First-principles data

Task: estimate the r2SCAN meta-GGA result for the (110) facet of AlTi<sub>2</sub>HfN (space group No. 63) (8.9 Å film).
Answer: work function φ 3.5 eV

Task: estimate the HSE06 hybrid DFT result for the (100) facet of Zn<sub>2</sub>Ag<sub>2</sub>Ba (space group No. 139) (9.4 Å film).
Answer: work function φ 3.2 eV

Q: What does vdW-DF2 give for the (110) facet of ZnCrTi<sub>2</sub> (space group No. 123) (4.3 Å film)?
A: The work function φ is 3.6 eV.

Task: estimate the WC result for the (001) facet of NiIr (space group No. 141) (11.2 Å film).
Answer: work function φ 5.4 eV

Q: What does HSE06 hybrid DFT give for the (010) facet of RuMo<sub>2</sub>V<sub>3</sub> (space group No. 65) (6.4 Å film)?
A: The work function φ is 4.8 eV.

Task: estimate the HSE06 hybrid DFT result for the (100) facet of SnCuPd<sub>4</sub> (space group No. 12) (9.0 Å film).
Answer: work function φ 4.7 eV

Task: estimate the r2SCAN meta-GGA result for a (001) surface slab of SnAuPd<sub>3</sub> (about 9 Å thick (on the ordered crystal's own axes)).
Answer: work function φ 4.9 eV

Task: estimate the r2SCAN meta-GGA result for the (100) facet of Al<sub>2</sub>Pt<sub>5</sub>Y (space group No. 139) (10.2 Å film).
Answer: work function φ 4.5 eV

Task: estimate the r2SCAN meta-GGA result for a (101) surface slab of CrW<sub>2</sub> (about 12 Å thick ({310} on the underlying cubic axes)).
Answer: work function φ 3.8 eV

Task: estimate the r2SCAN+D3(BJ) result for the (11-20) facet of GaV<sub>4</sub>GeC<sub>2</sub> (space group No. 187) (7.3 Å film).
Answer: work function φ 4.0 eV

Task: estimate the vdW-DF-C09 result for the (101) facet of Sn<sub>4</sub>In<sub>2</sub>PdSr<sub>2</sub> (space group No. 139) (5.7 Å film).
Answer: work function φ 2.9 eV

Q: What does HISS give for a (110) surface slab of Ir<sub>2</sub>Sc<sub>3</sub>Mg (about 9 Å thick (on the ordered crystal's own axes), with Pt for the outermost Ir) (remark: doubtful: this k-mesh is coarse for a metal)?
A: The work function φ is 3.8 eV.

Q: What does HSE06 hybrid DFT give for the (10-10) facet of AlLa<sub>6</sub>Te<sub>2</sub> (space group No. 189) (7.5 Å film)?
A: The work function φ is 2.9 eV.

Task: estimate the mBEEF result for the (100) facet of Rh<sub>8</sub>Cr (space group No. 139) (8.0 Å film).
Answer: work function φ 4.3 eV

Task: estimate the DFT-LDA result for the (010) facet of Ga<sub>2</sub>CoMg (space group No. 14) (3.6 Å film) (remark: doubtful).
Answer: work function φ 4.4 eV

Task: estimate the HSE03 result for a two-dimensional crystal of TaHfSe<sub>2</sub>Te<sub>2</sub> (space group No. 8) (3 layers) (remark: doubtful).
Answer: work function φ 4.5 eV

Task: estimate the HSE06 hybrid DFT result for the (10-10) facet of In<sub>3</sub>Pt<sub>2</sub>Ca<sub>3</sub> (space group No. 189) (6.4 Å film).
Answer: work function φ 3.0 eV

Task: estimate the DFT (PBEsol) result for the (10-10) facet of Au<sub>3</sub>RhCa<sub>4</sub> (space group No. 166) (7.2 Å film).
Answer: work function φ 2.9 eV

Task: estimate the HSEsol+SOC result for the (001) surface of LaIrGe (space group P213) (12.9 Å film).
Answer: work function φ 3.5 eV

Q: What does HSE12+SOC give for a (110) surface slab of SnNbTiHf (about 12 Å thick, with In for the outermost Sn)?
A: The work function φ is 4.5 eV.

Q: What does v2-sregTM give for the (101) facet of AgSr<sub>2</sub> (space group No. 140) (7.9 Å film)?
A: The work function φ is 2.6 eV.

Task: estimate the r2SCAN meta-GGA result for the (100) surface of Cu2ZnAl2 (space group Pmmn) (6.1 Å film) (remark: doubtful).
Answer: work function φ 4.5 eV

Task: estimate the HSE06 hybrid DFT result for the (110) surface of V4CrIr5 (space group P4/mmm) (7.6 Å film).
Answer: work function φ 4.9 eV

Q: What does optB88-vdW give for a sheet of HfBiTe (space group R-3m) (2 layers)?
A: The work function φ is 4.9 eV.